Computed values

Calculations on Cd on In's site in wurtzite InN [P63mc] with DFT (r2SCAN) yield an unpaired-electron count n_unp at a net charge of 0 of 1 and an unpaired-electron count n_unp at a net charge of -1 of 0.0.
With HSE06-D3(BJ)//r2SCAN+rVV10, we obtain for the etch step *Ga + *NH + HF(g) + NH3(g) → *Ga-F + *NH-H + NH3(g) (HF splitting its H-F bond over Ga and NH, with NH3 as the proton's relay) on GaN(10-10) surface with one NH2 on every surface Ga atom and one H on every surface N atom (0.99 nm² cell) (remark: not checked against measurements; other bonds change too) a reaction energy from separated reactants to separated products of 0.07 eV, an energy change on forming the adsorbed products from the separated reactants of -0.72 eV and a desorption energy of the gas-phase product of 0.79 eV.